When the aqueous equilibrium [Hf(C2H5NO2)(OH)2(H2O)3]²⁺ + C2H5NO2 ⇌ [Hf(C2H4NO2)(C2H5NO2)(OH)(H2O)3]²⁺ + H2O (ligand, in any protonation state: glycinate) is calculated with PBE0-D3(BJ)/SMD//B3LYP-D4 with no outer waters (remark: not checked against measurements, and ωB97M-V/SMD's mean absolute error on binding constants is 9.3 log units), the log K at 25 °C is 4.6.